DFT results

When neutral interstitial aluminum (Al_i) in Al8PAs5Sb2 (Pm, monoclinic) (supercell size: 48 atoms, reference: pure elements) is calculated with r2SCAN (remark: doubtful), the formation enthalpy is 3.27 eV.
When a neutral oxygen monovacancy (VO) in La2CaO4 (Fd-3m, cubic) (supercell size: 28 atoms, reference: pure elements) is calculated with MACE-MPA-0 (machine-learned potential), the formation enthalpy is 6.34 eV.
When a neutral interstitial boron atom (B_i) in In2ZnSc (P4/mmm, tetragonal) (supercell size: 32 atoms, reference: pure elements) is calculated with r2SCAN (remark: doubtful), the formation enthalpy is 1.54 eV.
When a neutral aluminum monovacancy (VAl) (site 1 of 2) in Al2Ga4PAs5 (Pm, monoclinic) (supercell size: 24 atoms, reference: pure elements) is calculated with PBEsol (remark: doubtful), the formation enthalpy is 3.61 eV.
When a neutral Ti vacancy (site 1 of 2) in ZrTi4Fe5 (P4/mmm) (40-atom cell, from the pure elements) is calculated with r2SCAN, the formation enthalpy is 4.64 eV.
We ran PBEsol on a neutral Si vacancy (site 1 of 3) in SiGe (P63mc) (36-atom cell, Ge-rich) (remark: doubtful) and found that its formation enthalpy is 2.02 eV.
We ran MS1 on a neutral interstitial argon atom (Ar_i) in Al4CoRh2 (P4/mmm, tetragonal) (supercell size: 28 atoms, reference: pure elements) (remark: doubtful: it includes the strain energy of another functional's geometry) and found that its formation enthalpy is 6.04 eV.
When neutral interstitial silicon (Si_i) in ordered Sn0.5Ge0.0625Si0.4375 (P-4, tetragonal) (supercell size: 32 atoms, reference: pure elements) is calculated with SCAN (remark: doubtful: it includes the strain energy of another functional's geometry), the formation enthalpy is 3.10 eV.
We ran r2SCAN on neutral antisite molybdenum on the tantalum sublattice (MoTa) in MoNbTa2Se8 (P-6m2, hexagonal) (supercell size: 36 atoms, reference: pure elements) (remark: doubtful: it includes the strain energy of another functional's geometry) and found that its formation enthalpy is 0.54 eV.
We ran PBEsol on a neutral silver monovacancy (VAg) in AgAu2Te4 (C2/c, monoclinic) (supercell size: 28 atoms, reference: pure elements) and found that its formation enthalpy is 0.63 eV.
When neutral antisite palladium on the lanthanum sublattice (PdLa) (8-fold site) in PdLa2Ge2 (C2/m, monoclinic) (supercell size: 30 atoms, reference: pure elements) is calculated with rev-vdW-DF2 (remark: doubtful: it includes the strain energy of another functional's geometry), the formation enthalpy is 1.84 eV.
We ran HSE06 on a neutral Ga vacancy (site 1 of 2) in MnGa2O4 (I-4) (35-atom cell, from the pure elements) (remark: doubtful: it includes the strain energy of another functional's geometry) and found that its formation enthalpy is 7.86 eV.